When spinel MgGa2O4 (space group Fd-3m) (at 10 GPa) is calculated with PBEsol, the cell parameter a is 8.225 angstrom, the crystal density is 5.438 g/cm3, the mean nearest-neighbour distance is 1.942 angstrom and the avg. NN distance at the Ga site (6 neighbors) is 1.974 angstrom. Experiment gives MgGa2O4 (spinel, Fd-3m) at ambient pressure a = 8.282 Å and a density of 5.298 g/cm³ (X-ray density). When Mo₃AlC₂ MAX phase (-1.2% biaxial strain in the (0001) plane) is calculated with r2SCAN, the cell parameter a is 3.012 angstrom, the lattice constant c is 18.71 angstrom, the crystal density is 7.654 g/cm3, the mean nearest-neighbour distance is 2.223 angstrom, the minimum first-shell coordination distance d_min of Mo is 2.086 angstrom and the maximum first-shell bond length around molybdenum is 2.182 angstrom. We ran PBEsol on corundum-type In2O3 (space group R-3c) and found that its cell parameter a is 5.507 angstrom, its lattice constant c is 14.52 angstrom, its crystal density is 7.254 g/cm3, its mean nearest-neighbour distance is 2.129 angstrom, its minimum first-shell coordination distance d_min of In is 2.129 angstrom and its maximum first-shell bond length around indium is 2.255 angstrom. Measurements on it find a = 5.487, c = 14.51 Å (α, corundum) and a density of 7.31 g/cm³ (corundum type, calculated from cell). We ran PBE on B1 indium mononitride and found that its cell parameter a is 4.708 angstrom, its crystal density is 8.198 g/cm3 and its mean nearest-neighbour distance is 2.354 angstrom. Measurements on InN (wurtzite, P63mc) find a density of 6810 kg/m³ (300 K). When FeCoMn2 (space group F-43m) is calculated with PBE, the cell parameter a is 5.673 angstrom, the crystal density is 8.173 g/cm3, the mean nearest-neighbour distance is 2.457 angstrom, the minimum first-shell coordination distance d_min of Mn is 2.457 angstrom and the maximum first-shell bond length around manganese is 2.457 angstrom. When monoclinic GeSi₃ (space group C2) is calculated with r2SCAN, the cell parameter a is 9.491 angstrom, the unit-cell parameter b is 6.718 angstrom, the lattice constant c is 6.716 angstrom, the crystal density is 3.437 g/cm3, the mean nearest-neighbour distance is 2.343 angstrom and the conventional unit cell angle β is 134.9 deg. When monoclinic Ni₃Sn₂Bi₂ (space group C2/m) (+0.75% biaxial strain in the (001) plane) is calculated with PBEsol, the cell parameter a is 12.51 angstrom, the unit-cell parameter b is 4.116 angstrom, the lattice constant c is 5.415 angstrom, the crystal density is 10.35 g/cm3, the mean nearest-neighbour distance is 2.637 angstrom and the minimum first-shell coordination distance d_min of Sn is 2.636 angstrom. We ran PBE+D3(BJ) on orthorhombic AlB₂N₃ (space group Amm2) (at 2 GPa) and found that its cell parameter a is 6.351 angstrom, its unit-cell parameter b is 2.690 angstrom, its lattice constant c is 14.42 angstrom, its crystal density is 2.444 g/cm3, its mean nearest-neighbour distance is 1.543 angstrom and its minimum first-shell coordination distance d_min of N is 1.357 angstrom. When cubic lead hafnium oxide (space group Pm3̄m) (at 3 GPa) is calculated with PBEsol, the cell parameter a is 4.085 angstrom, the crystal density is 10.56 g/cm3, the mean nearest-neighbour distance is 2.212 angstrom and the avg. NN distance at the Pb site (12 neighbors) is 2.889 angstrom. We ran PBEsol on orthorhombic HfZr₃O₈ (space group Pmm2) (+2% uniaxial strain along [010]) and found that its cell parameter a is 3.538 angstrom, its unit-cell parameter b is 7.297 angstrom, its lattice constant c is 5.157 angstrom, its crystal density is 7.235 g/cm3, its mean nearest-neighbour distance is 2.070 angstrom and its minimum first-shell coordination distance d_min of Hf is 2.053 angstrom. When monoclinic Li₂Ga₂Se₃S (space group Cm) is calculated with PBEsol, the cell parameter a is 13.38 angstrom, the unit-cell parameter b is 3.928 angstrom, the lattice constant c is 6.783 angstrom, the crystal density is 3.991 g/cm3, the mean nearest-neighbour distance is 2.350 angstrom and the conventional unit cell angle β is 99.78 deg. We ran PBE on Li17Ni3Sn6 (space group P31m) and found that its cell parameter a is 7.753 angstrom and its lattice constant c is 8.445 angstrom.